1. IrFe₈ (I4/mmm, No. 139): PBEsol (remark: doubtful) unit-cell parameter a 7.386 Å, cell length c 3.519 Å, theoretical density 11.06 g/cm³, ⟨d_NN⟩ 2.404 Å
2. Cd2SnGeBi4 (Ama2): r2SCAN formation energy per atom 0.13 eV/atom
3. Nb₂MoWSe₈ (Pm, No. 6), (001)-plane biaxial strain: +1%: r2SCAN+D3(BJ) electronic density of states near the Fermi level (within about 0.4 eV) 0.377 states/eV per atom, strain energy E_s 2.431 meV atom⁻¹, half-trace of the in-plane stress tensor (compression negative) 2.084 GPa
4. Ag₂N₂C₂SO (Pm, No. 6): SevenNet-l3i5+D3(BJ) (machine-learned potential) arithmetic mean of the Voigt and Reuss shear moduli 5.93 GPa, Hill Young's modulus E_H 15.83 GPa, polycrystalline Poisson's ratio ν (Hill average) 0.334, polycrystalline longitudinal elastic wave velocity v_l 2.479 km/s, transverse elastic wave velocity in the polycrystal 1.237 km/s, Θ_D (elastic) 161.0 K
5. MoMnFeZn (F-43m, No. 216), (001)-plane biaxial strain: -4.5%: PBEsol total magnetic moment per atom 0.50 μB/atom
6. HfTe (P-6m2): r2SCAN unit-cell parameter a 3.750 Å, cell length c 3.850 Å, theoretical density 10.84 g/cm³, ⟨d_NN⟩ 2.897 Å
7. Al₃GaP₄S₁₂Se₄ (P1, No. 1), (001)-plane biaxial strain: +0.5%: r2SCAN average volume per atom 23.9 A^3/atom
8. AuCu3-type YSn₃ (Pm-3m, No. 221): r2SCAN min. optical phonon freq. at Γ (imag. as negative) 63.32 cm-1
9. Ge₄Sn₂STe₅ (P3m1, No. 156): r2SCAN K_0 31 GPa
10. H-type La₂Si₂O₇, under uniaxial strain of -1.6% in the [010] direction: PBEsol strain energy E_s 1.579 meV atom⁻¹, σ (uniaxial, tension positive) -2.487 GPa
11. SrPbNb₄O₁₂ (P2/m, No. 10): optB88-vdW (remark: doubtful: it includes the strain energy of another functional's geometry) formation energy per atom -2.95 eV/atom
12. Mn₅Fe₂Ni₇ (P4/mmm, No. 123), +3.6% (001) biaxial strain, out-of-plane dimension fixed: PBEsol total magnetic moment per atom 2.04 μB/atom